First-principles data

SevenNet-0 (machine-learned potential) gives In6PtNi3La (Amm2) a frequency of the lowest Γ-point optical mode (negative values denote imaginary frequencies) of 43.26 cm⁻¹. PBEsol predicts that GaNiIrAl (F-43m) has a frequency of the lowest Γ-point optical mode (negative values denote imaginary frequencies) of 134.5 cm⁻¹. MACE-MPA-0 (machine-learned potential) predicts that PdRh6Fe (Pmm2) (remark: not the ground state) has a frequency of the lowest Γ-point optical mode (negative values denote imaginary frequencies) of 80.36 cm⁻¹. r2SCAN predicts that AgCd (Pm-3m) (+0.75% biaxial strain in the (001) plane) has a frequency of the lowest Γ-point optical mode (negative values denote imaginary frequencies) of 126.9 cm⁻¹. MACE-MPA-0 (machine-learned potential) gives Pb5Se5O (C2/m) a frequency of the lowest Γ-point optical mode (negative values denote imaginary frequencies) of -179.8 cm⁻¹. HSE06 predicts that Ir2B3 (P63/mmc) has a frequency of the lowest Γ-point optical mode (negative values denote imaginary frequencies) of 78.16 cm⁻¹. PBEsol predicts that GeSe2 (I-42d) (on the lattice of GeS2) has a frequency of the lowest Γ-point optical mode (negative values denote imaginary frequencies) of 59.50 cm⁻¹. PET-OMat-S (machine-learned potential) predicts that Mo5Nb (Cmmm) has a frequency of the lowest Γ-point optical mode (negative values denote imaginary frequencies) of 160.3 cm⁻¹.